Calculated properties

tetragonal ordered Ge0.5Si2.5N4 (space group I-4), neutral N_i, 28-atom cell by PBE0 (remark: doubtful) => calculated max. energy gap near E_F 3.033 eV
ordered BaGe0.5Si0.5, (010)-oriented film, about 8 Å thick (on the ordered crystal's own axes), with Sb for the outermost Si by PBE => density of states within about 0.2 eV of the Fermi energy 0.867 states/eV per atom
trigonal W3Hf3C5N (space group P31m) by PET-OMAD-S (machine-learned potential) => formation energy from the elements -0.4 eV/atom
orthorhombic tantalum iridium silicide (TaIrSi) (space group Pnma), (010)-oriented surface, 7.6 Å film by r2SCAN (remark: doubtful: it includes the strain energy of another functional's geometry) => surface energy σ 3.0 J m-2
triclinic MgH2MoO5 (space group P-1), neutral Vac_O (site 2 of 5), 36-atom cell, from the pure elements by PBEsol => formation energy E_f 5.3 eV
(100)-oriented tetragonal intermetallic NaGa4 surface (space group I4/mmm), 6.3 Å film by r2SCAN => avg. NN distance r_NN 2.685 Å, slab thickness d between the centres of the outermost atoms 4.529 Å, minimum interatomic distance 2.487 Å
monoclinic cobalt platinum nickel silicide (CoPt2NiSi4) (space group Pm), Al_Ni, 1 in 4 by r2SCAN => a-axis lattice constant 5.342 Å, b-axis lattice constant 3.459 Å, c lattice constant 5.867 Å, mean distance between the dopant and its 10 nearest neighbours 2.593 Å, per-atom volume change ΔV/V_0 1.843 %
(001)-oriented fcc Co surface, 5.3 Å film by MEAM (force field) => surface energy σ 2.2 J m-2 [experiment: Co (Fm-3m): mean surface energy 1.95 J/m² (solid-vapour, near melting point)]
orthorhombic zirconium titanium nitride (ZrTi2N3) (space group Immm), (010)-oriented surface, 4.4 Å film by PBEsol (remark: doubtful: it includes the strain energy of another functional's geometry) => surface energy σ 1.7 J m-2
rhombohedral bismuth telluride (Bi2Te3) (space group R-3m), 2D slab, 1 layer by HSE06@PBE => calculated minimum direct band gap 1.846 eV [experiment: bulk Bi2Te3 (R-3m): smallest direct gap 0.18 eV]
α-AlNaO2, neutral Vac_Na, under +1.2% of biaxial strain in the (0001) plane (on the ordered crystal's own axes), 28-atom cell by LAK => cell spin magnetic moment 1 μB, maximum local spin moment 0.101 μB
(0001)-oriented hexagonal intermetallic HfSn2 surface (space group P6222), 7.7 Å film by PBE => avg. NN distance r_NN 2.999 Å, slab thickness d between the centres of the outermost atoms 5.413 Å, minimum interatomic distance 2.892 Å
(001)-oriented rocksalt HfN surface, 18.2 Å film by PET-MAD-S 1.6 (machine-learned potential) => surface energy σ 1.4 J m-2
cubic ruthenium germanide (RuGe) (space group Pm-3m), neutral Vac_Ge, 32-atom cell by PBE => mean outward relaxation of the nearest neighbours around the defect 0.061 Å, maximum displacement of a host atom from its unrelaxed position 0.121 Å
monoclinic ordered CdZnSi0.5Ge0.5S4 (space group C2/m) by PET-MAD-S 1.6+D3(BJ) (machine-learned potential) => Hill shear modulus 26.54 GPa, modulus of elasticity (Hill average) 72.00 GPa, highest zone-center phonon frequency of the computed cell 428.0 cm^-1, ΔH_mix relative to CdZnGeS4 (Imma) and CdZnSiS4 (Imma) -0.042 meV/atom, ν_VRH 0.356, polycrystalline longitudinal sound velocity 5.236 km/s
BN (space group P-6m2), sheet, 4 layers by r2SCAN+rVV10 (remark: doubtful) => vertical height h between the lowest and highest atoms 9.819 Å